First-principles data

Crystal, Space group, Functional, Mean atomic volume [Å3/atom]
Lu3SnC, Pm-3m, HSE06 hybrid DFT, 21.6